{"compound": "Sn2GeSi7", "space_group": "R3m", "system": "+3% biaxial strain in the (0001) plane, other dimensions held", "method": "rev-vdW-DF2", "D(E) averaged from about 0.2 eV below to about 0.2 eV above E_F [states/eV per atom]": 0.033, "E_strain [meV atom⁻¹]": 20.95, "mean biaxial stress (tension positive) [GPa]": 4.426}
{"compound": "ordered Mg0.5Zn0.5O", "space_group": "P4/mmm, #123", "system": "biaxial ε_∥ = +3%, (001) plane", "method": "WC", "mean atomic volume [A^3/atom]": 9.9}
{"compound": "WMoO6", "space_group": "P21/m", "system": "-3% uniaxial strain along [001]", "method": "GGA-PBE", "length of lattice vector a [Å]": 6.766, "b [Å]": 5.374, "lattice parameter c [Å]": 6.503, "mass density [g/cc]": 5.470, "mean NN distance [Å]": 1.821, "minimum distance from O to its nearest neighbors [Å]": 1.728}
{"compound": "ScVAs2Br2", "space_group": "Pm, #6", "system": "uniaxial ε_[010] = +1.5%, ε_⊥ = 0", "method": "DFT-LDA", "calculated E_g [eV]": 0.60}
{"compound": "ZrTa", "space_group": "P-3m1, #164", "method": "EAM (force field)", "remark": "doubtful: it relaxed to a cell whose proportions differ from the given one's by over 8%", "min. optical phonon freq. at Γ (imag. as negative) [1/cm]": 46.03}
{"compound": "In2GaAlO6", "space_group": "R3, #146", "system": "-1.5% strain applied along the [1-100] axis", "method": "MACE-MPA-0 (machine-learned potential)", "E_strain [meV atom⁻¹]": 1.877, "stress along the uniaxial loading direction (positive for tension) [GPa]": -3.658}
{"compound": "FeCo2Pt", "space_group": "C2/m", "system": "on the lattice of FeCo2Ni", "method": "GGA-PBEsol", "D(E) averaged from about 0.2 eV below to about 0.2 eV above E_F [states/eV per atom]": 1.161, "⟨v_F⟩ [10⁵ m/s]": 2.765, "spin polarization P close to the Fermi level [%]": -59.35, "maximum local spin moment [Bohr magnetons]": 2.491}
{"compound": "FeCoGa2", "space_group": "Pmc2_1, #26", "method": "r²SCAN", "net spin moment [Bohr magnetons per atom]": 0.92}
{"compound": "LaMnPd", "space_group": "Imma", "system": "on the lattice of LaMnCo", "method": "GGA-PBE", "net spin moment [Bohr magnetons per atom]": 0.94}
{"compound": "CdSiCSe", "space_group": "P3m1, #156", "method": "MACE-MPA-0 (machine-learned potential)", "min. optical phonon freq. at Γ (imag. as negative) [1/cm]": 61.08}
{"compound": "L12 ScAl3", "space_group": "Pm-3m, #221", "method": "GGA-PBEsol", "D(E) averaged from about 0.2 eV below to about 0.2 eV above E_F [states/eV per atom]": 0.314}
{"compound": "In3GaTe2Se2", "space_group": "C2, #5", "system": "biaxial ε_∥ = +0.75%, (010) plane", "method": "GGA-PBEsol", "longest Ga bond length in the first coordination shell [Å]": 2.657, "out-of-plane strain normal to (010) [%]": -0.554}